crystal, space group, functional, remark, result
Mg2TeSe, R3m, r²SCAN+rVV10, -, shear modulus 15 GPa; Young's modulus 40 GPa
Ta(110) [Im-3m]/Y2MoO6(010) [C2/c], -, r²SCAN+rVV10, this method failed a lab check: work of separation, work of separation 2.90 J/m²
"P-4m2 AlInP2(100) [zincblende (110)] on P63/mmc K3P(0001), fit 2", -, r²SCAN+rVV10 with HSE06 band edges, -, valence offset (film less substrate) -0.869 eV; conduction offset (film less substrate) 0.445 eV
W5Si3(110) [I4/mcm]/Ba2ZnBi2(010) [Ibam], -, r²SCAN+rVV10, -, shortest distance across 2.92 Å; interface dipole 2.00 eV
Pt(111) on BaF2(110) (fluorite structure), -, r²SCAN+rVV10, this method failed a lab check: a work of adhesion's change between two substrates, work of separation 0.480 J/m²; work of adhesion (at most twice the metal's surface energy) 0.483 J/m²; contact angle 140 degrees
PtSe2 monolayer supported on 1T-TaS2, -, r²SCAN+rVV10, -, unrelaxed work of separation 0.297 J/m²; spacing 3.23 Å; work function of the contact 5.19 eV; change of vacuum level on adding the sheet -0.0953 eV
"AlTi4N3(0001) [P63/mmc]/YAg(110) [Pm-3m], coincidence cell 2", -, r²SCAN+rVV10, -, work of separation 3.12 J/m²; shortest distance across 2.71 Å; contact potential 1.50 eV
Rh(110) [Fm-3m]/ZnSiN2(010) [Pna21], -, r²SCAN+rVV10, -, shortest distance across 2.02 Å; interface dipole -0.415 eV
Fm-3m Al(110) on R-3m TlBiTe2(10-14), -, r²SCAN+rVV10, -, shortest distance across 2.72 Å; interface dipole 0.192 eV
Au(111) [Fm-3m]/GaSb(111)A [F-43m], -, r²SCAN+rVV10, -, shortest distance across 2.67 Å; interface dipole 1.17 eV
CuSc3Si2, Pnma, r²SCAN, the crystal is unstable, energy given off on taking up solid Ni 0.96 eV per Ni atom
HoTl(110) [Pm-3m]/Ni3P(110) [I-4], -, r²SCAN+rVV10, -, work of separation 2.66 J/m²; shortest distance across 2.49 Å; contact potential -1.08 eV